4H-carborundum, interstitial boron atom (B_i), most stable geometry for each charge state; r²SCAN (remark: not checked against measurements); transition level above valence band (+3/+2): 0.53 eV; pressure coefficient of the transition level's height above the valence band (+3/+2): 7 meV/GPa; pressure coefficient of the transition level's depth below the conduction band (+3/+2): -4 meV/GPa
gaseous InI2⁻, singlet, anion of: indium diiodide; ωB97X-D3(BJ); zero-point energy: 0.021 eV
unpassivated Ru(0001) surface, reaction B2H6 → H* + B2H5* (dissociative adsorption), lateral cell area of 1.01 nm²; r²SCAN+rVV10 (remark: this method missed its lab check on barriers; no saddle was found); activation barrier (from the start of the path): 0.00 eV
monolayer GeS in the SnS structure, with +2% strain applied along zigzag at constant armchair lattice parameter, initialized polar and then relaxed; r²SCAN+rVV10 (remark: not checked against measurements); theoretical band gap: 2.05 eV
a-InGaZnO4 obtained at a quenching rate of 270 K ps⁻¹, O atom (bonded to 1 In and 2 Ga; 3.39 Å from the defect) at an O vacancy holding one H (charge +1; as H on metal; the missing O was bonded to 1 In, 1 Ga and 2 Zn; nearest metals Ga at 1.9 Å, Zn at 2.0 Å, In at 2.1 Å, Zn at 2.6 Å and Ga at 3.5 Å); r²SCAN (remark: such values missed their lab check; a learned potential made the glass); quadrupole coupling C_Q of ¹⁷O: 4.94 MHz; field-gradient asymmetry η: 0.83
an adatom of Zr on free-standing monolayer 1T-ZrSe2; r²SCAN+rVV10 with spin–orbit coupling (remark: such values missed their lab check); transition level above valence band (0/-1): 0.65 eV; transition level below conduction band (0/-1): 0.04 eV; transition level relative to the vacuum level (0/-1): -5.18 eV; transition level above valence band (-1/-2): 0.90 eV; transition level below conduction band (-1/-2): -0.21 eV; transition level relative to the vacuum level (-1/-2): -4.93 eV
corundum (aluminum(III) oxide), oxygen-site carbon next to aluminum-site hafnium (C_O–Hf_Al), charge +1, C1 symmetry, atom: the defect's C, with 1 O, 3 Al and 1 Hf as neighbours; r²SCAN; single-atom (Einstein) wavenumber (stiffest axis, with all other atoms held): 837 cm-1; single-atom (Einstein) wavenumber (middle axis, with all other atoms held): 736 cm-1; single-atom (Einstein) wavenumber (softest axis, with all other atoms held): 550 cm-1
AlN(0001) with θ(NH2) = 0.75 and θ(NH3) = 0.25 per top-layer Al atom, reaction N-H* + Ru(chd)(CO)3 → N-Ru(CO)3(chd·H)* (with further changes of bonds; Ru(chd)(CO)3 = tricarbonyl(1,3-cyclohexadiene)ruthenium), 1.00 nm² surface unit cell, gas-phase pressure of 10 Pa; transition-state theory on ωB97M-V//r²SCAN+rVV10 (remark: r2SCAN+rVV10 missed its lab check on sticking probabilities; includes a surface proton's move; other bonds change too; the polar slab has an unscreened field; the product can fall back, so it assumes a further step that takes 1 s; with estimated vibrations); log10 of the net rate per site in s⁻¹, ignoring competing reactions (150 °C): -30.5; log10 of the net rate per site in s⁻¹, ignoring competing reactions (250 °C): -27.3; log10 of the net rate per site in s⁻¹, ignoring competing reactions (350 °C): -25.0; log10 of the net rate per site in s⁻¹, ignoring competing reactions (450 °C): -23.4
HfO2 in P42/nmc, interstitial F; DD-RSH-CAM (remark: a lower state may be missing; this method missed its lab check); transition level above valence band (+4/+3): 1.58 eV; transition level below conduction band (+4/+3): 5.74 eV; transition level above valence band (+3/+1): 2.25 eV; transition level below conduction band (+3/+1): 5.07 eV; transition level above valence band (+1/-1): 2.76 eV; transition level below conduction band (+1/-1): 4.56 eV
CH3CHCH adsorbed on Si-terminated NiSi2(111); r²SCAN+rVV10//rev-vdW-DF2 (remark: the same calculation in rev-vdW-DF2 missed its lab check); formation energy (against CH4(g) and H2(g)): 2.56 eV
electron-impact cracking of HfF2Cl2 gas to HfF2Cl⁺ + Cl + 2e⁻; B2GP-PLYP-D3(BJ)//ωB97X-D3(BJ) (remark: not checked against measurements); thermochemical threshold energy at 0 K: 13.24 eV
NiAl(110), Al/Ni-terminated: cyclo[C(CCH)CCHCHCH]* → cyclo[C(CC)CCHCHCH]* + H*; rev-vdW-DF2 (remark: this method missed its lab check); activation barrier from the adsorbed reactant: 1.02 eV
wolfram (W) in Im-3m, freestanding (110) thin film (t = 1.12 nm), d = 5 ML, current parallel to [1-1-1], T = 300 K; r²SCAN (remark: not checked against measurements); ballistic conductance per width (Fermi level shifted by -0.2 eV): 15.3 G₀/nm; ballistic conductance per width (Fermi level shifted by -0.1 eV): 15.4 G₀/nm; ballistic conductance per width (Fermi level shifted by +0.1 eV): 17.5 G₀/nm; ballistic conductance per width (Fermi level shifted by +0.2 eV): 18.8 G₀/nm
Ru2LuSi2 in I4/mmm, at the r2SCAN equilibrium geometry; LAK; product ρλ of resistivity and mean free path (constant mean free path, along a): 15.0 ×10⁻¹⁶ Ω m²; product ρλ of resistivity and mean free path (constant mean free path, along c): 10.1 ×10⁻¹⁶ Ω m²; product ρλ of resistivity and mean free path (constant mean free path, from the conductivity's mean over directions): 12.9 ×10⁻¹⁶ Ω m²
gas-phase reaction Al(CH2CHCH2)Cl2 → Al(CH2CHCH)Cl + HCl; CCSD(T)//PBE0-D3(BJ) (remark: not checked against measurements); reaction enthalpy at 298 K: 237.9 kJ/mol
the gas-phase dissociative electron attachment e⁻ + HfCl3(NMe2) → HfCl2(NMe2)⁻ + Cl; CCSD(T)//ωB97X-D3(BJ) (remark: not checked against measurements); thermochemical threshold energy at 0 K: 4.30 eV